DFT results

crystal & case & method & remark & ionization energy I at the face with positive polarization charge [eV] & ionization energy of the negative polar surface [eV] & χ (P⁺ surface) [eV] & electron affinity (EA) on the face with negative polarisation charge [eV] & computed E$_g$ (counting any surface states) [eV] \\
\hline
Pca2_1 Hf$_{0.5}$Zr$_{0.5}$O$_2$ (111) slab in vacuum (3 cation layers) & polar axis c, Hf and Zr in alternate planes, with 4 H2O taken up on each face and 1 × (H⁺ taken off on the positive face and H⁺ added on the negative face) per 45 Å² cell & HSE06 on r²SCAN+rVV10 geometries & not checked against measurements; some molecules are loosely bound and turn easily; sensitive to the arrangement of H; the k-mesh can miss a band edge & 6.98 & 6.07 & 1.50 & 0.59 & 5.5 \\
Pca2_1 ZrO$_2$ (001) slab in vacuum (5 cation layers) & polar axis c, bare, faces named by its polarization as cut & HSE06 on r²SCAN+rVV10 geometries & not checked against measurements; the film left that phase as it relaxed, and what it became depends on the search; the k-mesh can miss a band edge & 7.68 & 7.97 & 3.02 & 3.30 & 4.7 \\